Relaxed structures from a DFT study of Zn on Ga's site next to interstitial H in GaP (F-43m)

They can include metastable forms and reference structures, such as a clean host or a free molecule. Learned potentials proposed many of the starting structures, and made any amorphous part.

A periodic cell (Ga127HP128Zn, charge -2), relaxed in DD-r2SCAN (10.7% exact exchange):
257
Lattice="-10.888 10.888 10.888 10.888 -10.888 10.888 10.888 10.888 -10.888" pbc="T T T"
P 12.25 6.805 -6.804
P 9.525 9.526 -6.81
Ga 8.165 8.165 -5.45
Ga 10.89 5.443 -5.444
Ga 10.885 10.885 -5.449
P 6.806 4.086 -4.086
P 12.25 4.084 -4.083
P 17.682 4.085 -4.081
P 4.087 6.809 -4.086
P 9.527 6.807 -4.084
P 6.807 9.529 -4.085
P 4.084 12.249 -4.084
P 4.094 17.679 -4.079
Ga 16.34 2.715 -2.692
Ga 8.165 5.445 -2.725
Ga 13.604 5.451 -2.716
Ga 5.445 8.167 -2.726
Ga 10.884 8.17 -2.719
Ga 8.165 10.889 -2.72
Ga 5.446 13.609 -2.719
Ga 2.715 16.34 -2.707
P 6.802 1.361 -1.362
P 12.253 1.362 -1.361
P 4.081 4.083 -1.363
P 9.526 4.078 -1.368
P 14.96 4.095 -1.36
P 6.803 6.804 -1.363
P 12.243 6.812 -1.358
P 4.076 9.526 -1.368
P 9.525 9.53 -1.359
P 6.806 12.25 -1.358
P 1.361 12.251 -1.361
P 4.085 14.969 -1.36
P 17.671 1.37 -1.34
Ga 5.449 -0.004 0.009
Ga 10.892 0.001 -0.001
Ga 16.331 0.029 0
Ga 2.71 2.712 -0.012
Ga 8.163 2.721 -0.003
Ga 13.611 2.728 0.005
Ga 19.024 2.715 -0.008
Ga 5.439 5.441 -0.002
Ga 10.882 5.439 -0.005
Ga 16.327 5.445 0.005
Ga 2.718 8.162 -0.003
Ga 8.162 8.166 0.003
Ga 5.435 10.884 -0.005
Ga 2.725 13.61 0.004
Ga 0.01 16.336 0.003
Ga 2.713 19.043 -0.003
P 9.523 6.791 1.35
P 6.787 9.525 1.349
P 1.37 -1.36 1.367
P 6.812 -1.362 1.368
P 12.25 -1.36 1.362
P 4.081 1.361 1.36
P 9.527 1.361 1.359
P 14.955 1.363 1.377
P 1.358 4.081 1.358
P 6.804 4.081 1.358
P 12.246 4.087 1.363
P -1.363 6.81 1.366
P 4.08 6.804 1.359
P 1.357 9.528 1.357
P -1.361 12.249 1.362
P 4.084 12.249 1.362
P 1.362 14.966 1.367
P -1.362 17.684 1.368
Ga 5.447 -2.726 2.726
Ga 10.892 -2.723 2.722
Ga 2.724 -0.004 2.722
Ga 8.17 0.001 2.726
Ga 13.601 0.005 2.731
Ga 19.053 0.001 2.707
Ga -0.009 2.717 2.712
Ga 5.44 2.722 2.719
Ga 10.883 2.726 2.723
Ga 16.327 2.728 2.721
Ga 2.719 5.44 2.717
Ga -2.728 5.451 2.728
Ga 8.151 5.452 2.728
Ga 13.602 5.455 2.729
Ga -0.001 8.168 2.723
Ga 5.447 8.155 2.731
Ga 10.89 8.165 2.692
Ga -2.724 10.891 2.724
Ga 2.722 10.884 2.719
Ga 8.156 10.898 2.692
Ga 0.003 13.607 2.727
Ga 5.456 13.6 2.734
Ga -2.72 16.33 2.723
Ga 2.727 16.328 2.725
Ga 0.002 19.052 2.715
P 9.488 9.495 3.982
P 6.806 -4.086 4.084
P 4.087 -1.36 4.087
P 9.529 -1.362 4.086
P 14.97 -1.36 4.082
P 1.357 1.359 4.08
P 6.805 1.363 4.083
P 12.241 1.365 4.091
P 17.693 1.362 4.079
P -1.362 4.084 4.082
P 4.077 4.078 4.082
P 9.524 4.085 4.079
P 14.969 4.087 4.086
P -4.086 6.812 4.088
P 1.36 6.805 4.081
P 6.805 6.804 4.094
P 12.246 6.815 4.086
P -1.361 9.529 4.085
P 4.077 9.528 4.074
P 1.364 12.247 4.086
P 6.812 12.246 4.09
P -1.361 14.968 4.086
P 4.086 14.969 4.085
Ga 2.721 -2.72 5.445
Ga 8.168 -2.727 5.446
Ga 13.61 -2.723 5.44
Ga 5.446 0.001 5.446
Ga 10.882 0.003 5.449
Ga 16.333 0.001 5.44
Ga -2.72 2.718 5.441
Ga 2.717 2.719 5.441
Ga 8.163 2.73 5.445
Ga 13.609 2.726 5.448
Ga -5.439 5.439 5.45
Ga -0.001 5.443 5.442
Ga 5.441 5.448 5.434
Ga 10.883 5.446 5.449
Ga -2.725 8.17 5.448
Ga 2.729 8.164 5.442
Ga 0.005 10.885 5.447
Ga -2.724 13.607 5.444
Ga 5.444 -5.445 5.454
Ga 8.184 8.215 5.47
Ga 5.455 10.863 5.455
Ga 2.732 13.605 5.452
Ga 10.551 10.576 5.781
H 9.619 9.531 6.714
P 12.267 -6.798 6.797
P 4.078 -4.078 6.807
P 9.527 -4.088 6.805
P 1.359 -1.359 6.805
P 6.807 -1.361 6.806
P 12.246 -1.362 6.803
P -1.361 1.359 6.804
P 4.081 1.361 6.805
P 9.523 1.365 6.809
P -4.076 4.078 6.806
P 1.357 4.08 6.805
P 6.799 4.085 6.805
P 12.253 4.085 6.808
P -1.36 6.807 6.805
P 4.076 6.796 6.806
P 9.53 6.79 6.801
P -4.086 9.53 6.807
P 1.366 9.526 6.807
P 6.797 9.542 6.812
P -1.361 12.247 6.804
P 4.092 12.252 6.806
Ga 5.456 8.183 8.134
Ga 10.861 8.216 8.147
Ga 8.164 -5.456 8.167
Ga 13.612 -5.444 8.156
Ga 5.445 -2.722 8.168
Ga 10.886 -2.727 8.164
Ga 2.72 0.003 8.168
Ga 8.163 0.003 8.169
Ga 13.606 0.001 8.162
Ga 0 2.719 8.168
Ga 5.442 2.726 8.166
Ga 10.887 2.73 8.169
Ga -2.719 5.445 8.167
Ga 2.721 5.442 8.164
Ga 8.171 5.45 8.161
Ga -5.447 8.166 8.17
Ga 0.006 8.165 8.167
Ga -8.136 10.898 8.175
Ga -2.724 10.889 8.167
Ga 2.737 10.889 8.167
Zn 8.151 10.912 8.181
Ga -5.448 13.613 8.158
Ga 0.003 13.606 8.164
P 9.525 -6.803 9.538
P 6.804 -4.084 9.528
P 12.247 -4.086 9.526
P 4.085 -1.358 9.525
P 9.526 -1.361 9.525
P 1.362 1.363 9.53
P 6.801 1.363 9.53
P -1.359 4.086 9.525
P 4.083 4.085 9.529
P 9.527 4.085 9.533
P -4.081 6.804 9.529
P 1.362 6.803 9.531
P 6.812 6.818 9.52
P 12.237 6.805 9.526
P -6.793 9.525 9.545
P -1.359 9.529 9.525
P 4.091 9.528 9.529
P 9.52 9.542 9.535
Ga 10.878 -5.445 10.888
Ga 2.721 -2.711 10.892
Ga 8.164 -2.722 10.887
Ga -0.001 0.002 10.898
Ga 5.436 0.007 10.896
Ga 10.886 0.001 10.886
Ga -2.714 2.725 10.892
Ga 2.725 2.726 10.897
Ga 8.166 2.726 10.889
Ga -5.442 5.441 10.893
Ga 0.008 5.438 10.896
Ga 5.456 5.458 10.876
Ga -2.718 8.167 10.887
Ga 2.731 8.172 10.882
Ga 8.198 8.183 10.876
Ga 10.877 10.863 10.877
P 9.525 -9.524 12.24
P 6.807 -1.358 12.246
P 1.374 -1.349 12.249
P -1.353 1.377 12.248
P 6.803 4.085 12.248
P -1.359 6.809 12.244
P 4.085 6.805 12.247
P 6.803 9.528 12.24
P 6.804 -6.793 12.26
P 4.081 -4.077 12.251
P 4.073 1.356 12.259
P -4.081 4.083 12.251
P 1.356 4.073 12.26
P -6.803 6.804 12.251
Ga 5.44 -2.711 13.611
Ga 5.435 2.726 13.607
Ga -2.712 5.444 13.608
Ga 2.726 5.437 13.605
Ga 5.449 8.172 13.601
Ga 2.672 0.05 13.66
Ga 0.044 2.676 13.662
P 4.083 -1.349 14.958
P 6.802 1.363 14.97
P -1.353 4.09 14.953
P 4.072 4.073 14.976
P 1.363 6.804 14.969
P 6.801 6.803 14.97
P 1.264 1.265 15.068
Ga 2.752 -2.723 16.33
Ga 5.434 0.002 16.333
Ga -2.702 2.738 16.334
Ga 2.67 2.676 16.288
Ga 0.002 5.434 16.33
Ga 5.436 5.438 16.324
P 1.462 -1.393 17.732
P -1.414 1.447 17.746
P 4.084 1.377 17.684
Ga -0.003 2.738 19.034
P 1.354 1.358 20.408

A periodic cell (Ga127HP128Zn), relaxed in r2SCAN:
257
Lattice="-10.9039 10.9039 10.9039 10.9039 -10.9039 10.9039 10.9039 10.9039 -10.9039" pbc="T T T"
Ga 10.904 8.191 -8.191
Ga 8.183 10.905 -8.175
P 6.816 6.814 -6.813
P 12.272 6.839 -6.839
P 9.542 9.542 -6.815
P 6.828 12.265 -6.802
Ga 5.452 5.45 -5.45
Ga 10.921 5.48 -5.48
Ga 8.179 8.178 -5.45
Ga 5.454 10.905 -5.447
P 6.816 4.091 -4.091
P 12.29 4.13 -4.13
P 17.716 4.089 -4.089
P 4.088 6.815 -4.087
P 9.538 6.813 -4.091
P 6.815 9.542 -4.087
P 4.088 12.268 -4.088
Zn 10.56 3.069 -3.069
Ga 5.451 2.731 -2.73
Ga 16.357 2.724 -2.724
Ga 2.725 5.452 -2.724
Ga 8.15 5.48 -2.708
Ga 13.62 5.463 -2.737
Ga 5.438 8.191 -2.726
Ga 10.899 8.178 -2.73
Ga 8.177 10.904 -2.724
Ga 5.452 13.631 -2.725
H 11.645 1.984 -1.983
P 1.363 1.365 -1.365
P 6.809 1.365 -1.365
P 17.721 1.363 -1.363
P 4.088 4.09 -1.362
P 14.992 4.095 -1.369
P 1.362 6.815 -1.363
P 6.79 6.839 -1.357
P 12.264 6.82 -1.365
P 4.08 9.55 -1.362
P 9.539 9.541 -1.362
P 1.36 12.269 -1.362
P 6.814 12.268 -1.363
P 4.088 14.993 -1.363
P 1.362 17.719 -1.364
P 9.5 4.13 -1.339
P 12.46 1.169 -1.169
Ga 5.45 0.002 -0.002
Ga 16.372 -0.005 0.005
Ga 2.726 2.727 -0.001
Ga 8.166 2.737 -0.009
Ga 5.448 5.454 0.003
Ga 10.892 5.463 -0.009
Ga 2.723 8.179 0
Ga 8.176 8.181 0.003
Ga -0.002 10.905 0.001
Ga 5.45 10.906 0
Ga 10.902 10.903 -0.001
Ga 2.725 13.631 0.001
Ga 0.001 16.356 0
Ga 10.873 -0.069 0.069
Ga 13.698 2.756 0.069
P 1.364 -1.354 1.354
P 6.814 -1.361 1.362
P 12.276 -1.399 1.399
P 17.726 -1.368 1.368
P -1.363 1.364 1.363
P 4.088 1.364 1.363
P 9.534 1.37 1.363
P 15.028 1.353 1.399
P 1.362 4.089 1.362
P 6.807 4.089 1.37
P 12.26 4.095 1.363
P 4.085 6.817 1.365
P 9.54 6.822 1.37
P 1.361 9.541 1.363
P 6.812 9.544 1.365
P -1.365 12.267 1.363
P 4.088 12.268 1.363
P 1.363 14.994 1.363
P -1.362 17.719 1.363
Ga 5.452 -2.725 2.725
Ga 10.9 -2.749 2.749
Ga 16.358 -2.729 2.729
Ga 2.725 0.002 2.725
Ga 8.174 0.001 2.727
Ga 13.634 -0.005 2.742
Ga 0 2.727 2.726
Ga 5.447 2.728 2.729
Ga 10.905 2.724 2.727
Ga 16.379 2.73 2.749
Ga -2.725 5.454 2.726
Ga 2.724 5.452 2.727
Ga 8.176 5.453 2.725
Ga 13.628 5.455 2.727
Ga -0.003 8.175 2.721
Ga 5.45 8.179 2.726
Ga 10.901 8.183 2.729
Ga 2.724 10.906 2.725
Ga 8.177 10.905 2.727
Ga -0.005 13.634 2.726
Ga 5.454 13.632 2.721
Ga -2.725 16.354 2.727
Ga 2.729 16.358 2.723
P 6.815 -4.088 4.089
P 12.268 -4.102 4.102
P 4.09 -1.36 4.087
P 9.539 -1.364 4.09
P 14.997 -1.368 4.097
P 1.362 1.364 4.089
P 6.813 1.365 4.089
P 12.267 1.363 4.092
P -1.363 4.09 4.09
P 4.085 4.089 4.091
P 9.54 4.089 4.087
P 14.993 4.09 4.09
P -4.09 6.815 4.089
P 1.361 6.815 4.088
P 6.814 6.816 4.089
P 12.265 6.816 4.089
P -1.363 9.534 4.082
P 4.087 9.543 4.089
P 9.54 9.545 4.091
P 1.36 12.269 4.084
P 6.814 12.269 4.088
P -1.366 14.995 4.091
P 4.095 14.993 4.082
Ga 2.724 8.177 5.449
Ga -0.012 10.913 5.441
Ga 5.452 10.905 5.449
Ga -2.754 13.612 5.424
Ga 2.716 13.641 5.441
Ga 5.45 -5.451 5.451
Ga 10.901 -5.46 5.46
Ga 2.729 -2.723 5.45
Ga 8.176 -2.726 5.453
Ga 13.629 -2.729 5.457
Ga 0.001 0 5.452
Ga 5.452 0.001 5.452
Ga 10.902 -0.001 5.453
Ga -2.718 2.728 5.46
Ga 2.724 2.726 5.453
Ga 8.178 2.726 5.451
Ga 13.631 2.727 5.453
Ga -5.453 5.454 5.453
Ga 0 5.453 5.453
Ga 5.451 5.451 5.45
Ga 10.903 5.451 5.451
Ga -2.728 8.18 5.451
Ga 8.179 8.178 5.45
Ga 13.628 8.178 5.452
Ga 8.176 13.63 5.453
P 12.267 -6.819 6.819
P 4.095 -4.082 6.815
P 9.539 -4.09 6.816
P 1.363 -1.363 6.814
P 6.817 -1.359 6.815
P 12.265 -1.363 6.816
P -1.36 1.362 6.819
P 4.088 1.363 6.815
P 9.541 1.364 6.815
P -4.089 4.09 6.816
P 1.361 4.09 6.816
P 6.815 4.088 6.814
P 12.265 4.089 6.815
P -1.364 6.817 6.815
P 4.089 6.814 6.814
P 9.541 6.814 6.814
P 14.989 6.813 6.815
P -4.096 9.534 6.815
P 1.356 9.542 6.809
P 6.815 9.54 6.814
P -1.404 12.243 6.774
P -6.816 12.267 6.814
P 4.088 12.274 6.809
Ga 2.794 10.835 8.148
Ga 10.903 -8.179 8.179
Ga 8.176 -5.452 8.178
Ga 5.454 -2.721 8.176
Ga 10.902 -2.726 8.179
Ga 2.725 -0.001 8.177
Ga 8.179 0.002 8.178
Ga 13.624 0.005 8.178
Ga 0 2.726 8.179
Ga 5.452 2.725 8.177
Ga 10.904 2.725 8.178
Ga 8.185 5.444 8.176
Ga -2.726 5.453 8.178
Ga 2.727 5.451 8.177
Ga 13.628 5.451 8.178
Ga -5.457 8.175 8.176
Ga 0.001 8.176 8.18
Ga 5.474 8.155 8.174
Ga 10.904 8.178 8.177
Ga -8.178 10.905 8.177
Ga -2.738 10.913 8.167
Ga 8.179 10.903 8.177
P 9.54 -6.815 9.54
P 6.814 -4.088 9.539
P 4.088 -1.363 9.54
P 9.54 -1.362 9.541
P 1.36 1.362 9.539
P 6.814 1.363 9.54
P -1.363 4.089 9.54
P 4.088 4.088 9.54
P 9.544 4.085 9.542
P -4.091 6.815 9.539
P 1.363 6.812 9.541
P 6.827 6.802 9.543
P -6.816 9.541 9.54
P -1.37 9.541 9.534
P 9.541 9.541 9.54
P 4.124 9.505 9.551
Ga 10.904 -10.899 10.899
Ga 8.179 -8.176 10.906
Ga 10.903 -5.453 10.902
Ga 5.452 -5.449 10.903
Ga 2.724 -2.724 10.902
Ga 8.177 -2.726 10.903
Ga 5.45 0 10.902
Ga -2.725 2.726 10.902
Ga 2.72 2.726 10.899
Ga 8.177 2.724 10.904
Ga 5.454 5.447 10.903
Ga -5.452 5.452 10.903
Ga -0.002 5.451 10.906
Ga -8.178 8.179 10.902
Ga -2.73 8.177 10.903
Ga 2.73 8.162 10.909
Ga 8.183 8.175 10.903
P 6.815 -6.813 12.268
P 4.087 -4.088 12.266
P 9.54 -4.091 12.263
P 1.361 -1.363 12.267
P 6.812 -1.365 12.264
P -1.364 1.363 12.266
P 4.08 1.362 12.258
P -4.087 4.089 12.263
P 1.361 4.088 12.267
P 6.815 4.087 12.266
P -6.814 6.817 12.264
P -1.365 6.814 12.268
P 4.093 6.807 12.272
Ga 5.451 -2.726 13.629
Ga 2.723 0 13.629
Ga 8.176 -0.003 13.627
Ga -0.002 2.725 13.63
Ga 5.438 2.726 13.617
Ga 2.725 5.447 13.633
Ga -2.728 5.451 13.63
P 4.085 -1.365 14.991
P 1.362 1.363 14.993
P 6.79 1.357 14.969
P -1.365 4.088 14.994
P 4.088 4.087 14.993
Ga -0.001 0.002 16.357
Ga 5.448 -0.003 16.354
Ga 2.725 2.724 16.356
P 1.362 -1.362 17.719
P -1.364 1.364 17.719

A periodic cell (Ga127HP128Zn, charge -2), relaxed in r2SCAN:
257
Lattice="-10.9039 10.9039 10.9039 10.9039 -10.9039 10.9039 10.9039 10.9039 -10.9039" pbc="T T T"
P 12.268 6.815 -6.814
P 9.539 9.54 -6.82
Ga 10.905 5.451 -5.452
Ga 8.177 8.177 -5.458
Ga 10.901 10.901 -5.457
P 6.816 4.092 -4.092
P 12.268 4.09 -4.089
P 17.707 4.09 -4.087
P 4.093 6.819 -4.092
P 9.541 6.817 -4.09
P 6.817 9.543 -4.091
P 4.09 12.266 -4.09
P 4.1 17.704 -4.085
Ga 16.364 2.719 -2.696
Ga 8.177 5.453 -2.729
Ga 13.623 5.459 -2.72
Ga 5.453 8.179 -2.73
Ga 10.9 8.182 -2.723
Ga 8.177 10.905 -2.724
Ga 5.454 13.629 -2.723
Ga 2.719 16.364 -2.71
P 6.812 1.363 -1.364
P 12.271 1.364 -1.363
P 4.086 4.088 -1.365
P 9.54 4.083 -1.37
P 14.982 4.1 -1.362
P 6.813 6.814 -1.365
P 12.261 6.822 -1.36
P 4.082 9.54 -1.371
P 9.538 9.544 -1.361
P 1.363 12.269 -1.363
P 6.815 12.267 -1.36
P 4.091 14.991 -1.362
P 17.7 1.369 -1.344
Ga 5.458 -0.004 0.009
Ga 10.908 0.001 -0.001
Ga 16.356 0.03 0
Ga 2.714 2.716 -0.013
Ga 8.175 2.725 -0.002
Ga 13.63 2.732 0.005
Ga 19.051 2.719 -0.008
Ga 5.447 5.449 -0.002
Ga 10.898 5.447 -0.005
Ga 16.35 5.453 0.005
Ga 2.722 8.174 -0.003
Ga 8.174 8.178 0.003
Ga 5.442 10.9 -0.006
Ga 2.729 13.63 0.004
Ga 0.01 16.36 0.003
Ga 2.717 19.071 -0.003
P 1.371 -1.362 1.368
P 6.822 -1.364 1.37
P 12.268 -1.362 1.364
P 4.087 1.363 1.362
P 9.541 1.362 1.361
P 14.977 1.365 1.378
P 1.36 4.087 1.36
P 6.814 4.087 1.361
P 12.264 4.093 1.365
P -1.365 6.82 1.368
P 4.086 6.814 1.361
P 9.536 6.801 1.351
P 1.359 9.541 1.359
P 6.796 9.539 1.351
P -1.363 12.267 1.365
P 4.09 12.267 1.365
P 1.364 14.988 1.368
P -1.365 17.711 1.369
Ga 5.455 -2.73 2.73
Ga 10.908 -2.727 2.726
Ga 2.728 -0.005 2.726
Ga 8.182 0 2.73
Ga 13.621 0.006 2.735
Ga 19.081 0.001 2.711
Ga -0.009 2.721 2.716
Ga 5.448 2.726 2.723
Ga 10.899 2.73 2.727
Ga 16.351 2.732 2.725
Ga 2.723 5.448 2.721
Ga -2.733 5.459 2.732
Ga 8.162 5.46 2.733
Ga 13.622 5.463 2.734
Ga -0.002 8.18 2.727
Ga 5.455 8.167 2.735
Ga 10.906 8.177 2.695
Ga -2.728 10.906 2.728
Ga 2.726 10.899 2.724
Ga 8.168 10.914 2.694
Ga 0.003 13.627 2.731
Ga 5.464 13.62 2.738
Ga -2.724 16.354 2.726
Ga 2.731 16.352 2.729
Ga 0.002 19.08 2.719
P 9.502 9.51 3.987
P 6.816 -4.093 4.091
P 4.093 -1.362 4.093
P 9.543 -1.364 4.092
P 14.992 -1.362 4.088
P 1.359 1.361 4.086
P 6.815 1.365 4.089
P 12.259 1.367 4.097
P 17.719 1.364 4.085
P -1.364 4.09 4.088
P 4.083 4.084 4.088
P 9.538 4.091 4.085
P 14.99 4.093 4.092
P -4.092 6.822 4.094
P 1.362 6.815 4.087
P 6.816 6.816 4.101
P 12.264 6.825 4.092
P -1.363 9.543 4.091
P 4.084 9.542 4.08
P 1.366 12.265 4.092
P 6.822 12.264 4.096
P -1.363 14.99 4.092
P 4.092 14.991 4.091
Ga 13.63 -2.727 5.448
Ga 16.357 0.001 5.448
Ga -2.724 2.722 5.449
Ga 2.721 2.723 5.448
Ga 5.449 5.456 5.442
Ga 2.733 8.176 5.45
Ga 5.452 -5.453 5.462
Ga 2.725 -2.724 5.453
Ga 8.18 -2.731 5.454
Ga 5.454 0.001 5.454
Ga 10.898 0.003 5.457
Ga 8.175 2.734 5.453
Ga 13.629 2.73 5.457
Ga -5.447 5.447 5.458
Ga -0.001 5.451 5.45
Ga 10.899 5.454 5.457
Ga -2.729 8.182 5.456
Ga 8.197 8.229 5.48
Ga 0.005 10.901 5.455
Ga 5.464 10.878 5.464
Ga -2.728 13.627 5.451
Ga 2.736 13.625 5.461
Ga 10.573 10.597 5.783
H 9.639 9.547 6.719
P 12.284 -6.809 6.808
P 4.084 -4.084 6.817
P 9.54 -4.094 6.815
P 1.361 -1.361 6.815
P 6.817 -1.363 6.816
P 12.264 -1.364 6.813
P -1.363 1.361 6.814
P 4.087 1.363 6.815
P 9.537 1.367 6.819
P -4.082 4.083 6.816
P 1.359 4.086 6.815
P 6.809 4.091 6.815
P 12.271 4.091 6.818
P -1.362 6.817 6.814
P 4.083 6.807 6.816
P 9.544 6.8 6.811
P -4.092 9.544 6.817
P 1.368 9.54 6.817
P 6.811 9.56 6.826
P -1.363 12.264 6.814
P 4.099 12.269 6.817
Ga 5.465 8.196 8.145
Ga 8.176 -5.464 8.179
Ga 13.632 -5.453 8.168
Ga 5.453 -2.726 8.18
Ga 10.902 -2.731 8.176
Ga 2.724 0.002 8.18
Ga 8.174 0.003 8.181
Ga 13.625 0 8.174
Ga 0 2.724 8.179
Ga 5.45 2.73 8.177
Ga 10.902 2.734 8.181
Ga -2.723 5.453 8.178
Ga 2.726 5.45 8.176
Ga 8.183 5.457 8.173
Ga -5.455 8.178 8.182
Ga 0.006 8.177 8.179
Ga 10.875 8.23 8.158
Ga -8.146 10.914 8.188
Ga -2.728 10.905 8.179
Ga 2.741 10.905 8.179
Zn 8.162 10.929 8.194
Ga -5.455 13.633 8.17
Ga 0.003 13.626 8.176
P 6.814 -4.09 9.542
P 12.265 -4.093 9.539
P 4.091 -1.36 9.539
P 9.54 -1.363 9.539
P 1.364 1.365 9.544
P 6.811 1.365 9.545
P -1.361 4.092 9.539
P 4.089 4.091 9.543
P 9.541 4.091 9.547
P -4.087 6.814 9.543
P 1.364 6.813 9.545
P 6.822 6.829 9.534
P 12.254 6.817 9.539
P -1.361 9.543 9.539
P 4.098 9.542 9.543
P 9.53 9.56 9.545
P 9.539 -6.814 9.552
P -6.803 9.539 9.559
Ga 10.893 -5.453 10.904
Ga 2.725 -2.715 10.908
Ga 8.176 -2.726 10.903
Ga -0.002 0.002 10.913
Ga 5.443 0.007 10.912
Ga 10.902 0.001 10.902
Ga -2.718 2.729 10.907
Ga 2.729 2.73 10.913
Ga 8.178 2.73 10.905
Ga -5.45 5.449 10.909
Ga 0.008 5.445 10.912
Ga 5.464 5.466 10.892
Ga -2.722 8.179 10.903
Ga 2.735 8.184 10.898
Ga 8.21 8.196 10.891
Ga 10.892 10.878 10.892
P 9.539 -9.538 12.257
P 6.814 -6.803 12.278
P 4.086 -4.083 12.269
P 1.376 -1.352 12.266
P 6.817 -1.36 12.264
P -1.355 1.379 12.265
P 4.078 1.358 12.278
P -4.087 4.088 12.269
P 1.358 4.078 12.278
P 6.812 4.091 12.266
P -6.813 6.814 12.269
P -1.361 6.819 12.263
P 4.091 6.815 12.265
P 6.813 9.542 12.258
Ga 5.448 -2.715 13.63
Ga 5.443 2.73 13.627
Ga 2.73 5.445 13.626
Ga -2.716 5.451 13.628
Ga 5.457 8.184 13.62
Ga 2.676 0.049 13.68
Ga 0.043 2.68 13.682
P 4.089 -1.352 14.98
P 6.812 1.365 14.992
P -1.356 4.095 14.975
P 4.077 4.078 14.998
P 1.365 6.813 14.991
P 6.811 6.813 14.991
P 1.264 1.265 15.092
Ga 2.674 2.68 16.312
Ga 5.443 5.445 16.348
Ga 2.757 -2.727 16.354
Ga 5.443 0.002 16.357
Ga -2.706 2.741 16.36
Ga 0.002 5.442 16.354
P 4.09 1.379 17.711
P 1.465 -1.394 17.757
P -1.419 1.445 17.775
Ga -0.004 2.741 19.061
P 1.355 1.36 20.437
